{"formula": "the reaction PtF6* + Si* → PtF5* + SiF* on Pt(111)", "xc": "harmonic transition-state theory on optB88-vdW//rev-vdW-DF2", "remark": "the same calculation in rev-vdW-DF2 missed its lab check on barriers; the saddle is only one stage's, and another may be higher; DFT didn't follow the whole path", "300 °C reverse rate constant per site at unit coverages, log10(k/s⁻¹)": -10.8}
{"formula": "reaction AlH2(hfac)* → AlH(hfac)* + H* on Cu(111)", "case": "hfac: hexafluoroacetylacetonate", "xc": "harmonic transition-state theory on RPBE//rev-vdW-DF2", "remark": "the saddle is mainly another motion than the bond's breaking", "300 °C reverse rate constant per site at unit coverages, log10(k/s⁻¹)": 10.7, "log10 of the probability of reaction per surface impingement from the gas at 300 °C": -1.8}
{"formula": "reaction cyclo[C(CH3)(NCH3)N(CH3)SiH2]* → SiH2C(CH3)(NCH3)2* on Ni/Si-terminated NiSi(010) (axes b < a < c)", "xc": "harmonic transition-state theory on r2SCAN+rVV10//rev-vdW-DF2", "remark": "the same calculation in rev-vdW-DF2 missed its lab check on barriers; the barrier may be far too high, as the path may not begin at the reactant's lowest pose; only an estimate, as no saddle converged", "log10 of the reverse rate constant in s⁻¹ at 300 °C": 4.4}
{"formula": "formation of CH3CHOH* and H* from CH3CH2OH* on the Rh(111) slab with Cp preadsorbed at a surface density of 1.9 nm⁻²", "case": "1.57 nm² surface supercell", "xc": "harmonic transition-state theory on RPBE//rev-vdW-DF2", "300 °C reverse rate constant per site at unit coverages, log10(k/s⁻¹)": 8.7}
{"formula": "SiH3Cl* → SiH3* + Cl* on Co/Si-terminated CoSi(100) with 3.4 preadsorbed CH2CHCH2 per nm²", "case": "1.17 nm² surface supercell", "xc": "harmonic transition-state theory on optB88-vdW//rev-vdW-DF2", "remark": "the same calculation in rev-vdW-DF2 missed its lab check on clean surfaces' barriers; the layer rearranges into a higher form than its reference, and a lower one may exist", "300 °C reverse rate constant per site at unit coverages, log10(k/s⁻¹)": 4.3, "log10(sr) at 300 °C, with sr the reactive sticking coefficient without blocking by the layer": -3.1}
{"formula": "the reaction MoCpN* → Mo(Cp)* + N* on Mo(110)", "xc": "harmonic transition-state theory on r2SCAN+rVV10//rev-vdW-DF2", "remark": "the same calculation in rev-vdW-DF2 missed its lab check on barriers; an adsorbate's ring lies on the surface, and has nearly left its metal", "300 °C reverse rate constant per site at unit coverages, log10(k/s⁻¹)": 7.2}
{"formula": "reaction AlCpI2* → AlI2* + (Cp)* on Al/Rh-terminated RhAl(110)", "xc": "harmonic transition-state theory on rev-vdW-DF2", "remark": "this method missed its lab check on barriers; a pose with a barely broken bond is lower; the barrier may be far too high, as the path may not begin at the reactant's lowest pose; only an estimate, as no saddle converged", "300 °C reverse rate constant per site at unit coverages, log10(k/s⁻¹)": 9.3}
{"formula": "the reaction H2O* + I* → HI* + OH* on Si-terminated HfSi(210) (axes b < c < a)", "xc": "harmonic transition-state theory on rev-vdW-DF2", "remark": "this method missed its lab check on barriers", "300 °C reverse rate constant per site at unit coverages, log10(k/s⁻¹)": 10.5}
{"formula": "the reaction CH3OH* → CH3* + OH* on Ir(111) precovered with 1.9 hfac per nm²", "case": "1.61 nm² cell, hfac: hexafluoroacetylacetonate", "xc": "harmonic transition-state theory on optB88-vdW//rev-vdW-DF2", "remark": "the same calculation in rev-vdW-DF2 missed its lab check on clean surfaces' barriers; the layer rearranges into a higher form than its reference, and a lower one may exist", "300 °C reverse rate constant per site at unit coverages, log10(k/s⁻¹)": -3.3}
{"formula": "elementary step SiH3Cl* → SiH2Cl* + H* on the Cl-precovered (8.9 per nm²) Si-terminated IrSi(011) surface, axes b < a < c", "case": "1.57 nm² surface supercell", "xc": "harmonic transition-state theory on optB88-vdW//rev-vdW-DF2", "remark": "the same calculation in rev-vdW-DF2 missed its lab check on clean surfaces' barriers; the layer rearranges into a higher form than its reference, and a lower one may exist; the saddle has no imaginary mode on a rigid slab; DFT didn't follow the whole path", "300 °C reverse rate constant per site at unit coverages, log10(k/s⁻¹)": 1.1}
{"formula": "surface reaction CH3CH2OH* → CH2CH2OH* + H* on the (0001) face of ruthenium at an initial methylcyclopentadienyl (MeCp) coverage of 1.9 nm⁻²", "case": "1.59 nm² surface supercell", "xc": "harmonic transition-state theory on RPBE//rev-vdW-DF2", "300 °C reverse rate constant per site at unit coverages, log10(k/s⁻¹)": 4.0}
{"formula": "fragmentation of surface-bound Al(CH3)3 into Al(CH3)2 and CH3 adsorbates on Al-terminated RuAl(100) after preadsorption of 22.3 × 10¹⁴ Ru atoms/cm²", "case": "1.07 nm² surface supercell", "xc": "harmonic transition-state theory on RPBE//rev-vdW-DF2", "remark": "the program warned about an electronic state; an adsorbed state may be short-lived; the surface itself rearranges; the layer rearranges into a lower form than its reference; the layer has a lower arrangement that the search missed; the layer is metastable; no saddle was found on the path", "300 °C reverse rate constant per site at unit coverages, log10(k/s⁻¹)": 8.4}
{"formula": "the reaction C6H6* → cyclo[CCHCHCHCHCH]* + H* on Si-terminated Mo5Si3(110)", "xc": "harmonic transition-state theory on RPBE//rev-vdW-DF2", "300 °C reverse rate constant per site at unit coverages, log10(k/s⁻¹)": 3.4, "log10 of the probability of reaction per surface impingement from the gas at 300 °C": -14.3}
{"formula": "elementary step CHCCHCC* → CHCC* + CHC* over the Al/Ir termination of IrAl(110) after deposition of 15.6 Al atoms per nm²", "case": "1.02 nm² surface supercell", "xc": "harmonic transition-state theory on RPBE//rev-vdW-DF2", "remark": "the surface itself rearranges; the barrier may be too high, as the path starts above the reactants' lowest state; the products may have a lower form, or attract", "300 °C reverse rate constant per site at unit coverages, log10(k/s⁻¹)": 6.6}
{"formula": "Si3H8* + Cl* → SiH3SiH2SiH2* + HCl* at the Si-terminated (10-12) facet of NbSi2 with 9.1 Cl per nm² already preadsorbed", "case": "1.53 nm² surface supercell", "xc": "harmonic transition-state theory on optB88-vdW//rev-vdW-DF2", "remark": "the same calculation in rev-vdW-DF2 missed its lab check on clean surfaces' barriers; the surface itself rearranges; the layer rearranges into a lower form than its reference; the layer rearranges into a higher form than its reference, and a lower one may exist; the layer has a lower arrangement that the search missed; the barrier may be too high, as the path starts above the reactants' lowest state; the search may have missed a lower arrangement of the layer; may include a further rebuilding of the surface", "300 °C reverse rate constant per site at unit coverages, log10(k/s⁻¹)": -6.5}
{"formula": "I abstraction from ZrI4* by adsorbed Al(CH3CH(CH2)CH3)3, giving Al(CH3CH(CH2)CH3)3I* and ZrI3*, on D023-structured ZrAl3(110) with Al termination", "xc": "harmonic transition-state theory on rev-vdW-DF2", "remark": "this method missed its lab check on barriers; an adsorbate has partly split; only an estimate, as no saddle converged; a reactant or product has no intact minimum", "300 °C reverse rate constant per site at unit coverages, log10(k/s⁻¹)": 5.9}
{"formula": "reaction TiCpCl3* → TiCpCl2* + Cl* on Si/Ti-terminated Ti5Si3(0001)", "xc": "harmonic transition-state theory on rev-vdW-DF2", "remark": "this method missed its lab check on barriers; the program warned about an electronic state; an adsorbate's ring lies on the surface, and has nearly left its metal; the path may rise further; it probably has a faster way to split; only an estimate, as no saddle converged", "300 °C reverse rate constant per site at unit coverages, log10(k/s⁻¹)": -11.2}
{"formula": "the reaction Mo(NH2)(CO)4* → Mo(NH)(CO)4* + H* on Mo/N-terminated β-Mo2N(001)", "xc": "harmonic transition-state theory on rev-vdW-DF2", "remark": "this method missed its lab check on barriers; the barrier may be far too high, as the path may not begin at the reactant's lowest pose", "300 °C reverse rate constant per site at unit coverages, log10(k/s⁻¹)": 2.1}
{"formula": "the reaction Si3H8* → SiH3SiH2SiH2* + H* on Si-terminated tetragonal MoSi2(112) precovered with 1.8 C6H6 per nm²", "case": "1.65 nm² cell", "xc": "harmonic transition-state theory on rev-vdW-DF2", "remark": "this method missed its lab check on clean surfaces' barriers; an adsorbed state may be short-lived", "300 °C reverse rate constant per site at unit coverages, log10(k/s⁻¹)": 0.8}
{"formula": "the reaction Al(N(CH3)2)2(Cp)* → Al(N(CH3)2)2* + (Cp)* on Al-terminated NiAl(100)", "xc": "harmonic transition-state theory on r2SCAN+rVV10//rev-vdW-DF2", "remark": "the same calculation in rev-vdW-DF2 missed its lab check on barriers", "300 °C reverse rate constant per site at unit coverages, log10(k/s⁻¹)": 0.6, "log10 of the probability of reaction per surface impingement from the gas at 300 °C": 0.0}
{"formula": "reaction TaH2(NH2)Cp2* → TaH2Cp2* + NH2* on N-terminated ε-TaN(10-11)", "xc": "harmonic transition-state theory on RPBE//rev-vdW-DF2", "remark": "an adsorbate's ring lies on the surface, and has nearly left its metal; the barrier may be too low, as DFT didn't follow the whole path", "300 °C reverse rate constant per site at unit coverages, log10(k/s⁻¹)": 0.7}
{"formula": "the reaction I2* → 2 I* on Co/Si-terminated CoSi2(110)", "xc": "harmonic transition-state theory on optB88-vdW//rev-vdW-DF2", "remark": "the same calculation in rev-vdW-DF2 missed its lab check on barriers; no saddle, as the path falls straight to the products; a reactant or product has no intact minimum", "300 °C reverse rate constant per site at unit coverages, log10(k/s⁻¹)": -2.8}
{"formula": "the reaction Co(CO)(NO)* → Co(NO)* + CO* on Al/Co-terminated CoAl(110) precovered with 11.0 O per nm²", "case": "0.91 nm² cell", "xc": "harmonic transition-state theory on rev-vdW-DF2", "remark": "this method missed its lab check on clean surfaces' barriers; the surface itself rearranges; the layer rearranges into a higher form than its reference, and a lower one may exist; the program warned about an electronic state", "300 °C reverse rate constant per site at unit coverages, log10(k/s⁻¹)": 3.9}
{"formula": "reaction of adsorbed Hf(CH3) with adsorbed H to give adsorbed Hf and adsorbed CH4 on the Hf/N-terminated (100) surface of HfN", "xc": "harmonic transition-state theory on RPBE//rev-vdW-DF2", "remark": "the saddle is only one stage's, and another may be higher; DFT didn't follow the whole path", "300 °C reverse rate constant per site at unit coverages, log10(k/s⁻¹)": 11.2}